First-principles data

r2SCAN+rVV10 gives AlBa2Te4 (P21/m) a states at the Fermi level per eV per atom of its element (Ba 5d) of 0.013, a states at the Fermi level per eV per atom of its element (Al 3p) of 0.014, a states at the Fermi level per eV per atom of its element (Te 5s) of 0.005 and a states at the Fermi level per eV per atom of its element (Te 5p) of 0.10.
r2SCAN+rVV10 predicts that Sn3MnTe4 (Cmmm) has a states at the Fermi level per eV per atom of its element (Mn 3d) of 0.002, a states at the Fermi level per eV per atom of its element (Sn 5s) of 0.001, a states at the Fermi level per eV per atom of its element (Sn 5p) of 0.007, a states at the Fermi level per eV per atom of its element (Te 5s) of 0.00 and a states at the Fermi level per eV per atom of its element (Te 5p) of 0.001.
DFT-r2SCAN predicts that Zn7MgBa2 (P-4m2) has a states at the Fermi level per eV per atom of its element (Ba 5d) of 1.36 and a states at the Fermi level per eV per atom of its element (Zn 3d) of 0.007.
DFT-r2SCAN gives Ga2PdLaGe (Imm2) a states at the Fermi level per eV per atom of its element (La 5d) of 0.40, a states at the Fermi level per eV per atom of its element (La 4f) of 0.056, a states at the Fermi level per eV per atom of its element (Pd 4d) of 0.15, a states at the Fermi level per eV per atom of its element (Ga 4s) of 0.021, a states at the Fermi level per eV per atom of its element (Ga 4p) of 0.16 and a states at the Fermi level per eV per atom of its element (Ge 4s) of 0.022.
DFT-r2SCAN gives SrCa14Y (Amm2) a states at the Fermi level per eV per atom of its element (Sr 4d) of 0.67, a states at the Fermi level per eV per atom of its element (Ca 3d) of 0.51 and a states at the Fermi level per eV per atom of its element (Y 4d) of 1.42.
r2SCAN+rVV10 predicts that PdNaRbSb2 (Cmcm) has a states at the Fermi level per eV per atom of its element (Pd 4d) of 0.37, a states at the Fermi level per eV per atom of its element (Sb 5s) of 0.016 and a states at the Fermi level per eV per atom of its element (Sb 5p) of 0.28.
DFT-r2SCAN predicts that In6NbTi5 (Immm) has a states at the Fermi level per eV per atom of its element (Ti 3d) of 0.93, a states at the Fermi level per eV per atom of its element (Nb 4d) of 0.54, a states at the Fermi level per eV per atom of its element (In 5s) of 0.009 and a states at the Fermi level per eV per atom of its element (In 5p) of 0.13.
DFT-r2SCAN predicts that InPt4Sc3 (Pmma) has a states at the Fermi level per eV per atom of its element (Sc 3d) of 0.46, a states at the Fermi level per eV per atom of its element (Pt 5d) of 0.23, a states at the Fermi level per eV per atom of its element (In 5s) of 0.074 and a states at the Fermi level per eV per atom of its element (In 5p) of 0.35.
DFT-r2SCAN predicts that ZnScY2 (Imm2) has a states at the Fermi level per eV per atom of its element (Y 4d) of 1.04, a states at the Fermi level per eV per atom of its element (Sc 3d) of 1.04 and a states at the Fermi level per eV per atom of its element (Zn 3d) of 0.017.
DFT-r2SCAN predicts that Ta5GaB2 (I4/mcm) has a states at the Fermi level per eV per atom of its element (Ta 5d) of 0.55, a states at the Fermi level per eV per atom of its element (Ga 4s) of 0.011, a states at the Fermi level per eV per atom of its element (Ga 4p) of 0.088 and a states at the Fermi level per eV per atom of its element (B 2p) of 0.094.
DFT-r2SCAN gives In3Sc10Te3 (P-62m) a states at the Fermi level per eV per atom of its element (Sc 3d) of 0.67, a states at the Fermi level per eV per atom of its element (In 5s) of 0.004, a states at the Fermi level per eV per atom of its element (In 5p) of 0.13, a states at the Fermi level per eV per atom of its element (Te 5s) of 0.006 and a states at the Fermi level per eV per atom of its element (Te 5p) of 0.034.
DFT-r2SCAN predicts that Pt6RuNi (C2/m) has a states at the Fermi level per eV per atom of its element (Ni 3d) of 0.85, a states at the Fermi level per eV per atom of its element (Ru 4d) of 1.40 and a states at the Fermi level per eV per atom of its element (Pt 5d) of 0.97.
DFT-r2SCAN predicts that Ni6Ti2Zr (P-1) has a states at the Fermi level per eV per atom of its element (Zr 4d) of 0.53, a states at the Fermi level per eV per atom of its element (Ti 3d) of 0.72 and a states at the Fermi level per eV per atom of its element (Ni 3d) of 0.39.
DFT-r2SCAN predicts that Zn8PtPd2 (C2/m) has a states at the Fermi level per eV per atom of its element (Pd 4d) of 0.16, a states at the Fermi level per eV per atom of its element (Pt 5d) of 0.22 and a states at the Fermi level per eV per atom of its element (Zn 3d) of 0.006.
DFT-r2SCAN gives Au5In6 (C2/m) a states at the Fermi level per eV per atom of its element (Au 5d) of 0.078, a states at the Fermi level per eV per atom of its element (In 5s) of 0.14 and a states at the Fermi level per eV per atom of its element (In 5p) of 0.43.
DFT-r2SCAN gives C15 Fe2Ti a states at the Fermi level per eV per atom of its element (Ti 3d) of 0.77 and a states at the Fermi level per eV per atom of its element (Fe 3d) of 0.45.
DFT-r2SCAN predicts that HgCs (P-1) has a states at the Fermi level per eV per atom of its element (Hg 5d) of 0.003.
DFT-r2SCAN predicts that Co2N (P-31m) has a states at the Fermi level per eV per atom of its element (Co 3d) of 1.21 and a states at the Fermi level per eV per atom of its element (N 2p) of 0.20.
DFT-r2SCAN gives Ni2La2Si (Immm) a states at the Fermi level per eV per atom of its element (La 5d) of 0.76, a states at the Fermi level per eV per atom of its element (La 4f) of 0.078, a states at the Fermi level per eV per atom of its element (Ni 3d) of 0.33 and a states at the Fermi level per eV per atom of its element (Si 3p) of 0.37.
DFT-r2SCAN gives Al7AgSr2 (P-4m2) a states at the Fermi level per eV per atom of its element (Sr 4d) of 0.29, a states at the Fermi level per eV per atom of its element (Ag 4d) of 0.059 and a states at the Fermi level per eV per atom of its element (Al 3p) of 0.22.
DFT-r2SCAN gives Sc2CoZn (Cmcm) a states at the Fermi level per eV per atom of its element (Sc 3d) of 0.55, a states at the Fermi level per eV per atom of its element (Co 3d) of 0.22 and a states at the Fermi level per eV per atom of its element (Zn 3d) of 0.014.
DFT-r2SCAN predicts that Pd4W (R-3m) has a states at the Fermi level per eV per atom of its element (W 5d) of 1.23 and a states at the Fermi level per eV per atom of its element (Pd 4d) of 0.93.
DFT-r2SCAN predicts that YZn3Ga2 (C2/m) has a states at the Fermi level per eV per atom of its element (Y 4d) of 0.47, a states at the Fermi level per eV per atom of its element (Zn 3d) of 0.007, a states at the Fermi level per eV per atom of its element (Ga 4s) of 0.012 and a states at the Fermi level per eV per atom of its element (Ga 4p) of 0.21.
DFT-r2SCAN gives NdMnGe (P4/nmm) a states at the Fermi level per eV per atom of its element (Nd 5d) of 0.11, a states at the Fermi level per eV per atom of its element (Mn 3d) of 0.085, a states at the Fermi level per eV per atom of its element (Ge 4s) of 0.001 and a states at the Fermi level per eV per atom of its element (Ge 4p) of 0.022.